First-principles data

the Fe2Co2Al7 (010) surface (C2/m, no. 12) (11.1-Å-thick slab) was studied in HSE03, where its electronic DOS in a window of about ±0.2 eV centered on the Fermi energy equals 0.198 states/eV per atom, its spin polarization near the Fermi level equals 13.18 % and its maximum site-projected spin moment equals 2.553 μB.
Hf2Co6B (Fm-3m) was studied in PBEsol+SOC, where its electronic DOS in a window of about ±0.2 eV centered on the Fermi energy equals 0.765 states/eV per atom, its maximum site-projected spin moment equals 0.460 μB and its largest orbital moment magnitude on any atom equals 0.028 μB.
Within rMS-RPBEl, the Hf2TaSi2 (100) surface (P4/mbm, no. 127) (16.9-Å-thick slab) is found to have an electronic DOS in a window of about ±0.2 eV centered on the Fermi energy of 0.606 states/eV per atom.
Within DFT-HSE06, the Hf5VRu4 (110) surface (P4/mmm, no. 123) (9.1-Å-thick slab) is found to have an electronic DOS in a window of about ±0.2 eV centered on the Fermi energy of 0.408 states/eV per atom, a spin polarization near the Fermi level of 5.02 % and a maximum site-projected spin moment of 2.695 μB.